First-principles data

formula	symmetry	system	theory	remark	result
Cu2CdSiS4	Pmn21	at 5 GPa	DFT-r2SCAN	-	median energy of optical transitions 5.985 eV
MgSn3N4	I4/mmm	-	WC	-	formation energy -0.14 eV/atom
MoRu4Al3	Pmmm	-	PET-MAD-S 1.6 (machine-learned potential)	-	E − E(I4/mmm ordering) 29.18 meV atom⁻¹
CaNiO2	P4/mmm	at p = 4 GPa	DFT-r2SCAN	-	density of electronic states g(E) within roughly 0.2 eV on either side of the Fermi level 0.461 states/eV per atom; Fermi velocity averaged over the Fermi surface 2.335 10⁵ m/s; spin polarization near EF -57.86 %; max. atomic spin moment ms 0.412 μB
Cs2PtBi2	Cmcm	-	DFT-PBEsol	-	B0 14 GPa
Zn2SeTe	P-4m2	-	DFT-PBEsol	doubtful	static relative permittivity 11.3
LaAg3Sb2	P-3m1	strained +3.38% in shear between [1-100] and [11-20]	DFT-r2SCAN	-	E_strained − E_unstrained 3.494 meV atom⁻¹; shearing stress 1.384 GPa
InGa3P4	P3m1	biaxially strained by -3% in the (10-10) plane, cell otherwise fixed	r²SCAN+rVV10	doubtful	effective mass of electrons 0.34 m_0
NbVS2Se2	P-3m1	-	PBEsol+DMFT	-	long-time d-shell moment in the paramagnet (maximum over sites) 0.727 μB; maximum instantaneous local moment of a d shell 1.986 μB; effective mass enhancement 1.523
GdOH	R-3m	+1.5% (0001) biaxial strain	DFT-r2SCAN	-	directionally averaged hole effective mass (harmonic mean) 0.823 m_0; max. atomic spin moment ms 6.753 μB; E_strained − E_unstrained 4.129 meV atom⁻¹; avg. in-plane stress (+ = tension) 3.566 GPa
Rb2CuRhF6	Fm-3m	-	DFT-PBEsol	-	effective mass of electrons 1.21 m_0
Nb2MoRu4Ag	P4/mmm	biaxially strained by -3% in the (001) plane, cell otherwise fixed	rSCAN	-	density of electronic states g(E) within roughly 0.2 eV on either side of the Fermi level 0.732 states/eV per atom